DFT results

crystal & space group & case & method & result \\
\hline
Hf$_4$Ru$_7$Ge$_6$ & Im-3m, No. 229 & neutral antisite Ru on the Hf sublattice ($\mathrm{Ru_{Hf}}$), 34-atom simulation cell, with respect to the elemental phases & r2SCAN & defect formation enthalpy ΔH$_f$ 3.98 eV \\
chalcopyrite cadmium germanium arsenide & - & Y on the Cd site ($\mathrm{Y_{Cd}}$), substituted fraction x = 1/10 & r²SCAN+D3(BJ)-ATM & substitution energy -0.78 eV \\